DFT results

compound	space group	system	method	remark	enthalpy of formation [eV per atom]
NbTiO4	I-4m2	-	DFT-PBE	-	-2.78
YGa2AlAs4	Pm	-	MACE-MPA-0 (machine-learned potential)	-	-0.47
Ti2Ru4NiAl3	P4mm	-	DFT-PBEsol	-	-0.69
Ta6VC7	Immm	-	DFT-PBEsol	-	-0.64
B2AsSb	R3m	-	DFT-r2SCAN	-	0.18
CuInO2	P4mm	-	SevenNet-0 (machine-learned potential)	-	-0.79
Ru2Si	P6_3/mmc	-	PET-OMat-S (machine-learned potential)	-	-0.16
ordered Cd0.5Hg0.5Se	P4/mmm	started as Amm2	SevenNet-l3i5 (machine-learned potential)	-	-0.26
Ta2N2PBr	Pc	-	PBE+D3(BJ)	-	-0.65
AgLaSTe	P2_1/c	-	DFT (LDA)	-	-1.34
N4Sn3	P31c	-	DFT-PBE	doubtful: it includes the strain energy of another functional's geometry	0.32
MoTiS2Se2	P3m1	-	PW91	doubtful: it includes the strain energy of another functional's geometry	-0.92
GeHfO8Si2	I-4m2	-	SevenNet-l3i5 (machine-learned potential)	-	-2.48
KNa3Mn4F12	Pm	-	PBE+U	-	-2.99
GePb5	P3m1	-	DFT-PBEsol	-	0.30
AuKTe5	Ibam	-	DFT-PBEsol	doubtful: it includes the strain energy of another functional's geometry	-0.15